crystal & space group & theory & result \\
\hline
AuInSb & F-43m, #216 & hybrid DFT (HSE06) & DOS within ~0.2 eV of E_F 0.479 states/eV per atom; mean carrier speed at the Fermi energy 9.240 10⁵ m/s \\
Co2MnNi4Pd & Pmmm, #47 & DFT (LDA) & DOS within ~0.2 eV of E_F 1.641 states/eV per atom; spin polarization around the Fermi energy -14.22 %; highest spin magnetic moment among all atomic sites 1.759 Bohr magnetons \\